First-principles data

Compound & Symmetry & Case & Theory & Remark & Result \\
\hline
cubic diamond (C) & - & substitutional Cu, most stable configuration of each charge state & r²SCAN & - & ε(0/-) − Ev 2.28 eV; pressure derivative of the (0/-1) level position above the valence-band maximum 2 meV/GPa; pressure coefficient of EC − ε(0/-1) 3 meV/GPa \\
alpha-quartz SiO2 & P3221 & Fe on Si's site, charge -1, spin 5/2, about C2 symmetry, nucleus: Si with 4 O at 1.58 to 1.63 Å, 3.15 Å from the atom with the most spin, mean of 2 alike & DD-PBE0 on HSE06 geometries & - & spin density integrated over the atom's Voronoi cell 0.011 electrons \\
LaSn & Cmcm & axes c < a < b & RPBE + Boltzmann transport with electron-phonon scattering & the same calculation in r2SCAN missed its lab check & electrical resistivity due to phonon scattering at 295 K, current along a 182 micro-ohm cm; b-axis phonon-limited resistivity at 295 K 78.7 micro-ohm cm; phonon-limited electrical resistivity along c at 295 K 32.8 micro-ohm cm; phonon-limited ρ (295 K, from direction-averaged σ) 61.6 micro-ohm cm; electron mean free path λ at 295 K, from the ρλ product and the phonon-limited resistivity 4.11 nm \\
clean W(110) surface & - & (cyclopentadienyl)tris(dimethylamido)hafnium adsorbed on a full inhibitor layer of trichloro(propyl)silane (bound by Si(nPr)Cl3 → SiC3H7* + 3 Cl*; 1.3 per nm²), less one molecule per cell,, surface cell area 1.48 nm² & r2SCAN+rVV10 & not checked against measurements; the inhibitors move aside, over an unknown barrier & E_ads of the molecule (negative = bound) -3.25 eV \\
amorphous gallium-zinc oxide (1:1 Ga:Zn) & - & interstitial H (charge 0; as H on metal; nearest metals Zn at 1.7 Å, Zn at 1.9 Å, Ga at 3.1 Å, Zn at 3.4 Å and Ga at 3.6 Å) & LAK on r2SCAN geometries & not checked against measurements; a learned potential made the glass; the structure isn't a minimum in HSE06; this form is never the stable one in HSE06 & rms EPR linewidth ΔB_rms (whole pattern, In, Ga and H hyperfine structure) 12.5 mT; standard deviation of the full EPR spectrum due to In, Ga and H hyperfine splittings excluding the largest-contributing nucleus 2.4 mT; normalized participation ratio of the spin density (~160-atom cell) 0.048 \\
polar Pca2₁ Hf0.5Zr0.5O2 containing Y on 6.25% of cation sites together with compensating O-site vacancies on 1.56% of O sites & - & (111) film with εxx = εyy = +1% in the film plane, one Hf15Zr15Y2O63 SQS supercell, all polar units switched together via the tetragonal phase & r2SCAN+rVV10 & not checked against measurements & ferroelectric switching energy barrier 43.5 meV per formula unit; E_reversed − E_initial (dopants fixed in place) 14.0 meV per formula unit; half of the polarisation reversal 2P_s along the c-axis 46.6 μC cm⁻²; out-of-plane spontaneous polarization 26.8 μC cm⁻² \\
reaction MoH2Cp2* + O* → MoH2(Cp)* + cyclo[CH(O)CHCHCHCH]* on Mo(110) & - & - & harmonic transition-state theory on rev-vdW-DF2 & this method missed its lab check on barriers & log10(k_rev/s⁻¹) at 300 °C, per site at unit coverages 2.8 \\
bare (100)-oriented TiN surface & - & ordered monolayer of the phosphonic acid C11H25O3P (R-PO(OH)2 → RPO3H* + ½ H2, R = undecyl), packing density 3.2 molecules/nm², 2 per supercell & rev-vdW-DF2 & this kind of calculation missed its lab check; such tilts were far too large & average tail tilt angle from the surface normal 56 ° \\
bare Co(0001) & - & reaction HfCl4 → HfCl3* + Cl* at a full inhibitor layer of aniline (bound by aniline → C6H6N* + ½ H2; 2.0 per nm²), less one molecule per cell,, 1.47 nm² cell & r2SCAN+rVV10 & not checked against measurements & reaction energy before product desorption, relative to the separated reactants -2.45 eV \\
gas-phase electron-impact dissociative ionization CuClBr + e⁻ → Br⁺ + CuCl + 2e⁻ & - & - & B2GP-PLYP-D3(BJ)//ωB97X-D3(BJ) & not checked against measurements; the double hybrid and the other functionals disagree & Eth (thermochemical, 0 K) 13.03 eV \\
HfO2/SiO2 on a (110)-oriented silicon substrate & - & O atom (bonded to 2 Si at 1.59 Å with an angle of 146°; 1.9 Å into the amorphous SiO2 from the SiO2/HfO2 interface nearest the channel's upper face) in a stack & r2SCAN ΔSCF on HSE06 geometries & atoms' shifts narrowly missed their lab check; one small model of the interface & ΔBE(O 1s) vs. the interior mean of the a-SiO2 on the channel's top surface 0.33 eV \\
OH-terminated m-HfO2(-111) (terminal OH: 2.3 nm⁻², bridging OH: 2.3 nm⁻²) & - & C atom (bonded to 3 H and N; one of 8 alike) of intact adsorbed Zr(NMe2)4, at a coverage of 0.76/nm² & PBEsol ΔSCF on r2SCAN+rVV10 geometries & not checked against measurements; at best metastable, as a reacted form is lower & C 1s core-level shift relative to C bonded to 3 H and N in gas-phase Zr(NMe2)4 -0.74 eV \\